Calculated properties

Within HISS, Hf on Al's site next to a vacancy of N in wurtzite AlN (P63mc) (net spin 1 μB at charge +1 and 2 μB at charge 0) is found to have a generalized coordinate change ΔQ, charge states +1/0 of 1.51 amu^½ Å and a peak atomic displacement for the +1/0 charge-state pair of 0.09 angstrom. As_Ga in CuAu-I ordered In0.5Ga0.5As (net spin 1 μB at charge +1 and 0 μB at charge 0) was studied in HSE06, where its generalized coordinate change ΔQ, charge states +1/0 equals 2.16 amu^½ Å and its peak atomic displacement for the +1/0 charge-state pair equals 0.09 angstrom. Hg_Ti in tetragonal strontium titanate (net spin 1 μB at charge +1 and 0 μB at charge 0, in a metastable form at charge +1) was studied in DD-r²SCAN (remark: one charge is never the lowest (negative U); depends on the cell's size; may include a distortion of the host itself), where its generalized coordinate change ΔQ, charge states +1/0 equals 3.69 amu^½ Å and its peak atomic displacement for the +1/0 charge-state pair equals 0.27 angstrom. Within r²SCAN, Cd_Sn in cassiterite (tin dioxide) (net spin 2 μB at charge 0 and 1 μB at charge -1) is found to have a generalized coordinate change ΔQ, charge states 0/-1 of 1.18 amu^½ Å and a peak atomic displacement for the 0/-1 charge-state pair of 0.06 angstrom.